beta-trisilicon tetranitride [P63/m, No. 176], H_i–H_i complex, charge -1, spin 1/2, about Cs symmetry, nucleus: Si with 4 N at 1.71 to 1.74 Å, 5.58 Å from the atom with the most spin / DD-PBE0 on HSE06 geometries (remark: this charge is never the stable one) / Voronoi spin population of the atom: 0.003 electrons
otherwise H-covered Si (001)-2×1 surface with −1.5% in-plane lattice strain, reaction Cl* + H* → HCl(g) (recombinative desorption) at the two atoms of one dimer (Si-Cl and Si-H), 2.29 nm² cell / r2SCAN+rVV10 / ZPE contribution to the reaction energy, taken to the separated products: -0.08 eV
SiO2 on Si(110), Si atom (bonded to 1 O at 1.65 Å and 3 Si at 2.35 to 2.39 Å; 1.0 Å into the Si from the interface) in a stack / r2SCAN ΔSCF on HSE06 geometries (remark: atoms' shifts narrowly missed their lab check; one small model of the interface; the frozen core made Si's shifts 12% too large in test molecules) / ΔBE(Si 2p) vs. the mean in the Si interior: 0.83 eV
B in the symmetric tilt Σ3(112)/[1-10] GB of fcc Cu, most stable interstitial site, one solute atom per 0.63 nm² / r²SCAN (remark: this method missed its lab check) / energy change on moving the solute from an interstitial site in bulk Cu to the segregation site: -1.09 eV